Ir₅Ag [#123] by LDA → DOS near EF (about ±0.2 eV) 0.856 states/eV per atom
MgTa₂B₆ [#191] by SCAN → DOS near EF (about ±0.2 eV) 0.146 states/eV per atom
TiMo₇ [#65] by AM05 → DOS near EF (about ±0.2 eV) 0.713 states/eV per atom
Zr₄MoC₄ [#87] by PBEsol → DOS near EF (about ±0.2 eV) 0.431 states/eV per atom, Hill shear modulus 144.2 GPa, VRH Young's modulus 352.5 GPa, second-order elastic constant C11 442.2 GPa, second-order elastic constant C12 105.5 GPa, second-order elastic constant C13 93.85 GPa
Mn₂Fe₃Pt₃ [#166] by vdW-DF2 (remark: not the ground state) → DOS near EF (about ±0.2 eV) 1.343 states/eV per atom, spin polarization near the Fermi level -3.53 %, largest local spin magnetic moment μ_spin 2.984 μ_B
ReFeGe [P63/mmc], on the lattice of MnFeGe by r2SCAN → DOS near EF (about ±0.2 eV) 0.798 states/eV per atom, spin polarization near the Fermi level -45.43 %, largest local spin magnetic moment μ_spin 2.329 μ_B
tantalum(IV) selenide [#42] by MS1 → DOS near EF (about ±0.2 eV) 0.769 states/eV per atom, mean Fermi speed 2.753 10⁵ m/s
Sc₄AgHg₂In [#166], in the Sc₄AgZn₂In lattice by SOGGA → DOS near EF (about ±0.2 eV) 1.079 states/eV per atom
Nb₂WRe₅ [#44] by PBEsol → DOS near EF (about ±0.2 eV) 0.833 states/eV per atom
Hf₂SC MAX phase by r2SCAN → DOS near EF (about ±0.2 eV) 0.163 states/eV per atom
CaLaNi₂Si₄ [#38] by r2SCAN → DOS near EF (about ±0.2 eV) 0.390 states/eV per atom, Hill shear modulus 64.34 GPa, VRH Young's modulus 160.7 GPa, Poisson's ratio from the Hill-averaged bulk and shear moduli 0.249, longitudinal acoustic velocity (polycrystalline average) 6.282 km s⁻¹, transverse sound velocity vt of the polycrystalline aggregate 3.631 km s⁻¹
hexagonal dipalladium silicide, under uniaxial strain of +1.5% in the [112̄0] direction by WC → DOS near EF (about ±0.2 eV) 0.209 states/eV per atom
Mg₂ZrCu [#63] by HSE06 → DOS near EF (about ±0.2 eV) 0.511 states/eV per atom
Co₄Pt₅In [#123] by PBEsol → DOS near EF (about ±0.2 eV) 1.086 states/eV per atom, spin polarization near the Fermi level -63.49 %, largest local spin magnetic moment μ_spin 1.929 μ_B
PtCuF4 [Immm], +3% uniaxial strain along [100] by HSE06 → DOS near EF (about ±0.2 eV) 0.140 states/eV per atom, spin polarization near the Fermi level -56.98 %
Ru₂Ir₃Co [#38] by LDA → DOS near EF (about ±0.2 eV) 1.087 states/eV per atom, spin polarization near the Fermi level 0.30 %, largest local spin magnetic moment μ_spin 0.558 μ_B